First-principles data

HSE06//r2SCAN+rVV10 predicts that NH2/NH-terminated a-Si3N4 after NH2 → Cl exchange at 0.9 sites/nm² (rearranged structure) (surface area of 1.16 nm² per cell) (remark: one patch of a glass that a learned potential made) has a highest occupied level of the slab's upper half (relative to vacuum) of -5.90 eV and a lowest unoccupied level of the slab's upper half (relative to vacuum) of -0.85 eV. HSE06//r2SCAN+rVV10 predicts that F adsorbed on clean InP(110), coverage 2.7 nm⁻² (surface area of 1.47 nm² per cell) (remark: a rebuilt layer, which a real surface needn't reach; r2SCAN+rVV10 missed its lab check on level shifts) has a highest occupied level of the slab's upper half (relative to vacuum) of -5.64 eV and a lowest unoccupied level of the slab's upper half (relative to vacuum) of -3.72 eV. r2SCAN+rVV10 predicts that the reconstructed clean β-Ga2O3(010) surface after replacement of 0.7 O atoms per nm² with 2 F each (surface area of 1.37 nm² per cell) (remark: a rebuilt layer, which a real surface needn't reach) has a highest occupied level of the slab's upper half (relative to vacuum) of -7.04 eV and a lowest unoccupied level of the slab's upper half (relative to vacuum) of -5.00 eV. HSE06//r2SCAN+rVV10 gives hydroxylated bixbyite In2O3(111) with a bridging OH coverage of 3.4 per nm², in which 0.6 OH per nm² have been replaced by F (surface area of 1.78 nm² per cell) a highest occupied level of the slab's upper half (relative to vacuum) of -6.68 eV and a lowest unoccupied level of the slab's upper half (relative to vacuum) of -3.95 eV. r2SCAN+rVV10 gives HF/GaAs(110) (4.4 molecules nm⁻² adsorbed on the clean surface) (surface area of 1.35 nm² per cell) (remark: this method missed its lab check on level shifts) a highest occupied level of the slab's upper half (relative to vacuum) of -6.22 eV and a lowest unoccupied level of the slab's upper half (relative to vacuum) of -4.65 eV. r2SCAN+rVV10 gives the surface formed by adsorbing HCl on bare rutile SnO2(110) at an areal density of 4.7 nm⁻² (surface area of 1.29 nm² per cell) (remark: sensitive to the slab's thickness) a highest occupied level of the slab's upper half (relative to vacuum) of -6.97 eV and a lowest unoccupied level of the slab's upper half (relative to vacuum) of -5.58 eV. r2SCAN+rVV10 gives the 2×1-reconstructed Si0.5Ge0.5(100) surface, one Cl per dimer atom, after 6.5 Cl per square nanometre are replaced by F (surface area of 1.23 nm² per cell) (remark: a rebuilt layer, which a real surface needn't reach; one random arrangement of the alloy; this method missed its lab check on level shifts) a highest occupied level of the slab's upper half (relative to vacuum) of -5.84 eV and a lowest unoccupied level of the slab's upper half (relative to vacuum) of -5.21 eV. HSE06//r2SCAN+rVV10 gives 4H-SiC(0001), with one H on each top Si atom, after adsorbing 2.0 H per nm² (surface area of 0.98 nm² per cell) (remark: a rebuilt layer, which a real surface needn't reach; on the hexagonally stacked one of this polytype's two terraces; r2SCAN+rVV10 missed its lab check on level shifts) a highest occupied level of the slab's upper half (relative to vacuum) of -6.73 eV and a lowest unoccupied level of the slab's upper half (relative to vacuum) of -3.07 eV. r2SCAN+rVV10 gives initially clean monoclinic HfO2(-111) with 6.9 O per nm² each replaced by 2 Cl (surface area of 1.31 nm² per cell) (remark: a rebuilt layer, which a real surface needn't reach) a highest occupied level of the slab's upper half (relative to vacuum) of -8.31 eV and a lowest unoccupied level of the slab's upper half (relative to vacuum) of -4.66 eV. r2SCAN+rVV10 gives hydroxylated α-Al2O3(0001) with 15.3 bridging OH/nm², after substitution of 10.2 OH/nm² by F (surface area of 1.37 nm² per cell) a highest occupied level of the slab's upper half (relative to vacuum) of -8.27 eV and a lowest unoccupied level of the slab's upper half (relative to vacuum) of -0.86 eV. HSE06//r2SCAN+rVV10 predicts that Si(110), with one H on each top Si atom, after adsorbing 2.4 HCl per nm² (1.25 nm² cell) (remark: a rebuilt layer, which a real surface needn't reach; r2SCAN+rVV10 missed its lab check on level shifts) has a highest occupied level of the slab's upper half (relative to vacuum) of -5.44 eV and a lowest unoccupied level of the slab's upper half (relative to vacuum) of -3.72 eV. r2SCAN+rVV10 predicts that AlN(10-10), with one NH2 on each top Al and one H on each top N, after adsorbing 6.5 HCl per nm² (surface area of 0.93 nm² per cell) has a highest occupied level of the slab's upper half (relative to vacuum) of -5.84 eV and a lowest unoccupied level of the slab's upper half (relative to vacuum) of -1.23 eV. r2SCAN+rVV10 gives hydroxylated MgO(111) (13.1 bridging OH/nm²) after OH → Cl exchange at 6.6 sites per nm² (surface area of 0.92 nm² per cell) a highest occupied level of the slab's upper half (relative to vacuum) of -6.70 eV. r2SCAN+rVV10 predicts that hydroxylated wurtzite ZnO(0001), with 5.6 bridging OH per nm², after adsorbing 7.4 HF per nm² (1.08 nm² cell) (remark: a rebuilt layer, which a real surface needn't reach; the polar slab has an unscreened field) has a highest occupied level of the slab's upper half (relative to vacuum) of -6.07 eV and a lowest unoccupied level of the slab's upper half (relative to vacuum) of -4.34 eV. r2SCAN+rVV10 gives amorphous InGaZnO4 with 1.7 HF nm⁻² adsorbed on the clean surface (surface area of 1.16 nm² per cell) (remark: a rebuilt layer, which a real surface needn't reach; one patch of a glass that a learned potential made) a highest occupied level of the slab's upper half (relative to vacuum) of -6.74 eV and a lowest unoccupied level of the slab's upper half (relative to vacuum) of -4.78 eV. r2SCAN+rVV10 gives the GaN (0001) face bearing H2O on one in four first-layer Ga atoms and OH on all the others, once it has adsorbed 7.6 HCl/nm² (surface area of 1.05 nm² per cell) (remark: a rebuilt layer, which a real surface needn't reach; the polar slab has an unscreened field; the starting surface has a lower form) a highest occupied level of the slab's upper half (relative to vacuum) of -7.66 eV and a lowest unoccupied level of the slab's upper half (relative to vacuum) of -4.35 eV.